formula & case & functional & remark & result \\
\hline
amorphous In-Ga mixed oxide with a molar In-to-Ga ratio of 1:1 & O atom (bonded to 3 In and 1 Ga at 2.03 to 2.29 Å), defect-free, quenched sample 1 & r2SCAN with semicore states & such values missed their lab check; a learned potential made the glass & ¹⁷O quadrupolar coupling constant C_Q -1.71 MHz \\
non-crystalline InGaZnO4 formed by cooling at 270 kelvin per picosecond & O atom (bonded to 2 In, 1 Ga and 1 Zn; 3.93 Å from the defect) at interstitial H (charge -1; as H on metal; nearest metals In at 1.9 Å, In at 1.9 Å, Zn at 2.9 Å, Ga at 3.1 Å and Zn at 3.7 Å) & HSE06 on r2SCAN geometries & such values missed their lab check; a learned potential made the glass; usually not the lowest form at this charge; the sign means little, as η is near 1 & ¹⁷O quadrupolar coupling constant C_Q -2.96 MHz \\
amorphous In-Zn mixed oxide with a molar In-to-Zn ratio of 1:5 & O atom (neighbours Zn at 1.89 Å (which has 4 O), Zn at 1.92 Å (4 O), Zn at 1.96 Å (4 O), Zn at 2.04 Å (5 O); 3.36 Å from the defect) at an O vacancy (charge +2; the missing O was bonded to 4 Zn; nearest metals Zn at 1.7 Å, Zn at 2.1 Å, Zn at 2.9 Å, Zn at 2.9 Å and Zn at 3.0 Å) & r2SCAN meta-GGA & such values missed their lab check; a learned potential made the glass & ¹⁷O quadrupolar coupling constant C_Q 1.51 MHz; quadrupolar asymmetry parameter η_Q 0.86 \\
amorphous In-Zn mixed oxide with a molar In-to-Zn ratio of 1:3 & O atom (bonded to 2 In and 2 Zn; 2.77 Å from the defect) at an O vacancy holding two H (charge 0; as two H on metals; the missing O was bonded to 1 In and 3 Zn; nearest metals Zn at 1.9 Å, Zn at 2.1 Å, Zn at 2.2 Å, In at 2.3 Å and Zn at 3.0 Å) & r2SCAN meta-GGA & such values missed their lab check; a learned potential made the glass & ¹⁷O quadrupolar coupling constant C_Q 1.76 MHz; quadrupolar asymmetry parameter η_Q 0.65 \\
a-In–Ga–Zn–O with cation ratio In:Ga:Zn = 1:3:2 & O atom (neighbours Ga at 1.75 Å (which has 3 O), Ga at 1.86 Å (4 O); 2.83 Å from the defect) at an O vacancy holding one H (charge +1; as H on metal; the missing O was bonded to 2 Ga and 1 Zn; nearest metals Ga at 1.9 Å, Zn at 1.9 Å, Ga at 2.4 Å, Ga at 3.7 Å and Zn at 3.9 Å) & LAK on r2SCAN geometries & such values missed their lab check; a learned potential made the glass & ¹⁷O quadrupolar coupling constant C_Q -5.54 MHz; quadrupolar asymmetry parameter η_Q 0.80 \\
amorphous In-Ga-Zn oxide (In:Ga:Zn = 3:1:1) & O atom (bonded to 4 In; 2.90 Å from the defect) at interstitial H (charge +1; as a hydroxyl; nearest metals In at 2.5 Å, Ga at 2.6 Å, In at 2.7 Å, In at 2.7 Å and In at 2.8 Å) & LAK on r2SCAN geometries & such values missed their lab check; a learned potential made the glass & ¹⁷O quadrupolar coupling constant C_Q -2.87 MHz \\
a-In–Ga–Zn–O with cation ratio In:Ga:Zn = 5:1:6 & O atom (bonded to 3 In and 1 Zn; 3.76 Å from the defect) at interstitial H (charge -1; as H on metal; nearest metals Zn at 1.7 Å, In at 2.0 Å, In at 2.8 Å, In at 3.0 Å and Zn at 3.1 Å) & r2SCAN meta-GGA & such values missed their lab check; a learned potential made the glass; usually not the lowest form at this charge & ¹⁷O quadrupolar coupling constant C_Q -2.47 MHz; quadrupolar asymmetry parameter η_Q 0.61 \\
a-In–Ga–Zn–O with cation ratio In:Ga:Zn = 1:2:1 & O atom (bonded to 2 Ga and 1 Zn at 1.80 to 2.02 Å), defect-free, quenched sample 3 & r2SCAN with semicore states & such values missed their lab check; a learned potential made the glass & ¹⁷O quadrupolar coupling constant C_Q 4.97 MHz \\
amorphous In-Ga-Zn oxide (In:Ga:Zn = 10:1:1) & O atom (bonded to 2 In and 2 Zn; 3.56 Å from the defect) at an O vacancy holding two H (charge +2; as one H on metal and a hydroxyl; the missing O was bonded to 3 In and 1 Zn; nearest metals In at 1.9 Å, In at 2.3 Å, Zn at 2.6 Å, In at 2.8 Å and In at 3.4 Å) & LAK on r2SCAN geometries & such values missed their lab check; a learned potential made the glass & ¹⁷O quadrupolar coupling constant C_Q 1.98 MHz \\
amorphous In2O3 & O atom (bonded to 3 In; 3.16 Å from the defect) at an O vacancy holding two H (charge +2; as one H on metal and a hydroxyl; the missing O was bonded to 4 In; nearest metals In at 2.0 Å, In at 2.1 Å, In at 2.7 Å, In at 2.8 Å and In at 3.8 Å) & LAK on r2SCAN geometries & such values missed their lab check; a learned potential made the glass & ¹⁷O quadrupolar coupling constant C_Q 5.42 MHz \\
a-In–Ga–Zn–O with cation ratio In:Ga:Zn = 3:1:2 & O atom (bonded to 2 In and 1 Zn; 2.80 Å from the defect) at interstitial H (charge -1; as a hydroxyl; nearest metals In at 2.4 Å, In at 2.5 Å, Ga at 2.6 Å, Zn at 2.7 Å and Zn at 2.8 Å) & LAK on r2SCAN geometries & such values missed their lab check; a learned potential made the glass; metals trap two of the electrons, and in HSE06 such forms are almost never as stable as charge +1 & ¹⁷O quadrupolar coupling constant C_Q 5.15 MHz \\
a-In–Ga–Zn–O with cation ratio In:Ga:Zn = 4:2:3 & O atom (bonded to 2 In, 1 Ga and 1 Zn; 3.45 Å from the defect) at interstitial H (charge +1; as a hydroxyl; nearest metals Zn at 2.5 Å, Zn at 2.5 Å, In at 2.5 Å, Ga at 2.8 Å and Ga at 2.8 Å) & LAK on r2SCAN geometries & such values missed their lab check; a learned potential made the glass; the sign means little, as η is near 1 & ¹⁷O quadrupolar coupling constant C_Q -2.28 MHz \\
a-In–Ga–Zn–O with cation ratio In:Ga:Zn = 2:3:1 & O atom (bonded to 3 In and 1 Zn; 3.09 Å from the defect) at interstitial H (charge -1; as H on metal; nearest metals Zn at 1.6 Å, Ga at 1.9 Å, Zn at 2.3 Å, Ga at 2.8 Å and Ga at 3.0 Å) & LAK on r2SCAN geometries & such values missed their lab check; a learned potential made the glass; usually not the lowest form at this charge & ¹⁷O quadrupolar coupling constant C_Q -0.58 MHz \\
amorphous In-Ga oxide (In:Ga = 3:1) & O atom (bonded to 3 In; 3.89 Å from the defect) at interstitial H (charge -1; as a hydroxyl; nearest metals In at 2.5 Å, In at 2.7 Å, In at 2.7 Å, In at 2.7 Å and In at 2.8 Å) & HSE06 on r2SCAN geometries & such values missed their lab check; a learned potential made the glass; it may ionize in a larger cell; metals trap two of the electrons, and in HSE06 such forms are almost never as stable as charge +1 & ¹⁷O quadrupolar coupling constant C_Q 3.85 MHz \\
amorphous Ga-Zn mixed oxide with a molar Ga-to-Zn ratio of 1:5 & O atom (bonded to 4 Zn; 3.09 Å from the defect) at an O vacancy (charge +2; the missing O was bonded to 1 Ga and 3 Zn; nearest metals Zn at 2.1 Å, Zn at 2.2 Å, Zn at 2.3 Å, Ga at 2.4 Å and Zn at 3.5 Å) & r2SCAN meta-GGA & such values missed their lab check; a learned potential made the glass; includes a lasting rearrangement of the glass & ¹⁷O quadrupolar coupling constant C_Q 2.57 MHz; quadrupolar asymmetry parameter η_Q 0.56 \\
a-Ga2O3 & O atom (bonded to 3 Ga; 3.80 Å from the defect) at an O vacancy (charge 0; the missing O was bonded to 3 Ga; nearest metals Ga at 1.5 Å, Ga at 1.6 Å, Ga at 2.2 Å, Ga at 3.4 Å and Ga at 3.5 Å) & HSE06 on r2SCAN geometries & such values missed their lab check; a learned potential made the glass & ¹⁷O quadrupolar coupling constant C_Q 5.46 MHz \\
a-In–Ga–Zn–O with cation ratio In:Ga:Zn = 1:1:4 & O atom (bonded to 3 In and 1 Zn; 3.87 Å from the defect) at interstitial H (charge -1; as H on metal; nearest metals In at 1.8 Å, Ga at 2.4 Å, Zn at 2.6 Å, Zn at 2.7 Å and Ga at 3.3 Å) & LAK on r2SCAN geometries & such values missed their lab check; a learned potential made the glass; usually not the lowest form at this charge & ¹⁷O quadrupolar coupling constant C_Q 2.11 MHz \\
a-In–Ga–Zn–O with cation ratio In:Ga:Zn = 2:1:3 & O atom (bonded to 2 In and 2 Zn; to 3 In and 2 Zn without the defect; 2.82 Å from the defect) at an O vacancy holding one H (charge +1; as H on metal; the missing O was bonded to 1 In and 2 Zn; nearest metals Zn at 2.0 Å, Zn at 2.2 Å, In at 2.5 Å, Zn at 3.0 Å and In at 3.1 Å) & LAK on r2SCAN geometries & such values missed their lab check; a learned potential made the glass & ¹⁷O quadrupolar coupling constant C_Q -2.32 MHz \\
a-In–Ga–Zn–O with cation ratio In:Ga:Zn = 2:1:1 & O atom (bonded to 2 In, 2 Ga and 1 Zn at 1.97 to 2.45 Å), defect-free, quenched sample 4 & r2SCAN with semicore states & such values missed their lab check; a learned potential made the glass; the sign means little, as η is near 1 & ¹⁷O quadrupolar coupling constant C_Q 2.82 MHz \\
amorphous In-Ga-Zn oxide (In:Ga:Zn = 1:3:6) & O atom (bonded to 1 In, 1 Ga and 2 Zn; 3.37 Å from the defect) at an O vacancy (charge +2; the missing O was bonded to 1 Ga and 3 Zn; nearest metals Zn at 2.1 Å, Ga at 2.3 Å, Zn at 2.5 Å, Zn at 2.6 Å and Zn at 3.1 Å) & LAK on r2SCAN geometries & such values missed their lab check; a learned potential made the glass; includes a lasting rearrangement of the glass & ¹⁷O quadrupolar coupling constant C_Q -2.69 MHz \\
amorphous In-Zn mixed oxide with a molar In-to-Zn ratio of 2:1 & O atom (bonded to 1 In and 3 Zn; 3.02 Å from the defect) at interstitial H (charge -1; as H on metal; nearest metals Zn at 1.6 Å, In at 2.1 Å, In at 3.1 Å, In at 3.6 Å and Zn at 3.6 Å) & r2SCAN meta-GGA & such values missed their lab check; a learned potential made the glass; usually not the lowest form at this charge; the sign means little, as η is near 1 & ¹⁷O quadrupolar coupling constant C_Q -2.03 MHz; quadrupolar asymmetry parameter η_Q 0.99 \\
amorphous In-Zn mixed oxide with a molar In-to-Zn ratio of 5:1 & O atom (bonded to 3 In and 1 Zn; 3.12 Å from the defect) at an O vacancy holding two H (charge +2; as one H on metal and a hydroxyl; the missing O was bonded to 4 In and 1 Zn; nearest metals Zn at 2.0 Å, In at 2.3 Å, In at 2.6 Å, In at 2.7 Å and In at 2.8 Å) & r2SCAN meta-GGA & such values missed their lab check; a learned potential made the glass & ¹⁷O quadrupolar coupling constant C_Q 1.84 MHz; quadrupolar asymmetry parameter η_Q 0.80 \\
a-In–Ga–Zn–O with cation ratio In:Ga:Zn = 1:1:2 & O atom (bonded to 2 In and 2 Zn; 2.55 Å from the defect) at an O vacancy holding one H (charge -1; as H on metal; the missing O was bonded to 3 In and 1 Zn; nearest metals Zn at 1.9 Å, In at 2.2 Å, In at 2.6 Å, In at 3.1 Å and Zn at 3.7 Å) & HSE06 on r2SCAN geometries & such values missed their lab check; a learned potential made the glass; metals trap two of the electrons, and in HSE06 such forms are almost never as stable as charge +1; includes a lasting rearrangement of the glass & ¹⁷O quadrupolar coupling constant C_Q 1.92 MHz \\
a-In–Ga–Zn–O with cation ratio In:Ga:Zn = 2:2:1 & O atom (bonded to 1 In, 1 Ga and 1 Zn at 1.84 to 2.11 Å), defect-free, quenched sample 8 & r2SCAN with semicore states & such values missed their lab check; a learned potential made the glass & ¹⁷O quadrupolar coupling constant C_Q 4.70 MHz \\